First-principles data

| formula | system | functional | remark | q(EF = E_VBM), a-La2O3 [e] | stable charge state at the CBM of amorphous La2O3 [e] |
|---|---|---|---|---|---|
| an O vacancy near the interface of amorphous La2O3 on amorphous SiO2 | 0.3 Å into the amorphous SiO2 from interface 1 | TASK | one site in one model; shallow levels aren't counted | 2 | 0.00 |